Computed values

r2SCAN+rVV10 run on F-43m ZnTe(110) on I-42m Cu2ZnGeS4(110) finished: work of separation W_sep = 0.65 J/m2, shortest distance across the interface = 2.35 angstrom, interface dipole barrier = -0.09 eV
r2SCAN+rVV10 run on Pnma NaMgF3(010) on P63/mmc MoS2(0001) finished: work of separation W_sep = 0.33 J/m2, shortest distance across the interface = 2.93 angstrom, interface dipole barrier = 0.02 eV
r2SCAN+rVV10 run on TaO2 (100) (P42/mnm)/Lu2O3 (110) (Ia-3) junction (remark: this method failed a lab check: work of separation) finished: work of separation W_sep = 2.16 J/m2
r2SCAN+rVV10 run on Ni3Ge (111) (Pm-3m)/Nb5N6 (0001) (P63/mcm) junction finished: work of separation W_sep = 2.73 J/m2, shortest distance across the interface = 2.64 angstrom, work function of the film minus that of the substrate = 1.35 eV
r2SCAN+rVV10 run on I4/mcm Zr2Ni(110) on Pm-3m PrB6(111) finished: work of separation W_sep = 3.16 J/m2, shortest distance across the interface = 2.49 angstrom, work function of the film minus that of the substrate = -0.60 eV
r2SCAN+rVV10 run on Pt (111)–Ga2O3 (11−20) (corundum structure) interface (remark: this method failed a lab check: a work of adhesion's change between two substrates) finished: work of separation W_sep = 1.44 J/m2, W_ad (capped at 2γ_metal) = 1.44 J/m2, contact angle = 108 °
r2SCAN+rVV10 run on KAgO (101) (I4/mmm)/AlN (11-20) (P63mc) junction finished: work of separation W_sep = 0.98 J/m2, shortest distance across the interface = 1.80 angstrom, interface dipole barrier = -2.15 eV
r2SCAN+rVV10 run on NbN (100) (Fm-3m)/ZnIn2Te4 (100) (I-4) junction (remark: this method failed a lab check: work of separation) finished: work of separation W_sep = 0.69 J/m2
r2SCAN+rVV10 run on Ag(111) on Ga2O3(0001) (corundum structure) (remark: this method failed a lab check: a work of adhesion's change between two substrates) finished: work of separation W_sep = 1.02 J/m2, W_ad (capped at 2γ_metal) = 1.02 J/m2, contact angle = 100 °
r2SCAN+rVV10 run on I4/mmm Pt2Si(101) on Imm2 SrSi6N8(010) (remark: this method failed a lab check: work of separation) finished: work of separation W_sep = 1.35 J/m2
r2SCAN+rVV10 run on NaYS2 (0001) (R-3m)/Ag2BaS2 (0001) (P-3m1) junction finished: work of separation W_sep = 0.99 J/m2, shortest distance across the interface = 2.44 angstrom, interface dipole barrier = -3.45 eV
r2SCAN+rVV10 run on BeS (111)B (F-43m)/Y2SiO5 (10-1) (C2/c) junction finished: work of separation W_sep = 1.73 J/m2, shortest distance across the interface = 1.54 angstrom, interface dipole barrier = 2.72 eV
r2SCAN+rVV10 run on GaBO3 (10-11) (R-3c)/Ba2ZnAs2 (010) (Ibam) junction finished: work of separation W_sep = 1.40 J/m2, shortest distance across the interface = 2.36 angstrom, interface dipole barrier = 1.87 eV
r2SCAN+rVV10 run on TaN (100) (Fm-3m)/TiC (100) (Fm-3m) junction finished: work of separation W_sep = 4.39 J/m2, shortest distance across the interface = 2.16 angstrom, work function of the film minus that of the substrate = -1.38 eV
r2SCAN+rVV10 run on P42/mnm RuO2(101) on Pca21 Bi2MoO6(110) (remark: this method failed a lab check: work of separation) finished: work of separation W_sep = 0.96 J/m2
r2SCAN+rVV10 run on PtSn (10-11) (P63/mmc)/YAg (110) (Pm-3m) junction finished: work of separation W_sep = 3.06 J/m2, shortest distance across the interface = 2.61 angstrom, work function of the film minus that of the substrate = 1.39 eV
r2SCAN+rVV10 run on TiC (100) (Fm-3m)/ZrSiSe (001) (P4/nmm) junction finished: work of separation W_sep = 0.47 J/m2, shortest distance across the interface = 3.00 angstrom, work function of the film minus that of the substrate = -0.29 eV
r2SCAN+rVV10 run on TiAl3 (101) (I4/mmm)/Mg2Sn (110) (Fm-3m) junction (remark: this method failed a lab check: work of separation) finished: work of separation W_sep = 1.88 J/m2
r2SCAN+rVV10 run on SiO2 (110) (I-42d)/InN (10-10) (P63mc) junction finished: work of separation W_sep = 1.54 J/m2, shortest distance across the interface = 1.72 angstrom, interface dipole barrier = 0.35 eV
r2SCAN+rVV10 run on Zr3GeO8 (001) (I-42m)/Ca2Sn (100) (Pnma) junction finished: work of separation W_sep = 1.68 J/m2, shortest distance across the interface = 2.20 angstrom, interface dipole barrier = 2.05 eV
r2SCAN+rVV10 run on Y2C (0001) (R-3m)/Al2O3 (0001) (R-3c) junction (remark: this method failed a lab check: work of separation) finished: work of separation W_sep = 1.64 J/m2
r2SCAN+rVV10 run on Fm-3m Co2FeAl(111) on P63/mmc Tm(0001) finished: work of separation W_sep = 4.26 J/m2, shortest distance across the interface = 2.35 angstrom, work function of the film minus that of the substrate = 0.70 eV
r2SCAN+rVV10 run on Ni5Ge3 (100) (C2)/ErAs (100) (Fm-3m) junction finished: work of separation W_sep = 1.96 J/m2, shortest distance across the interface = 2.25 angstrom, work function of the film minus that of the substrate = 0.75 eV
r2SCAN+rVV10 run on Co (0001) (P63/mmc)/InTe (111) (Fm-3m) junction finished: work of separation W_sep = 1.85 J/m2, shortest distance across the interface = 2.67 angstrom, work function of the film minus that of the substrate = 0.85 eV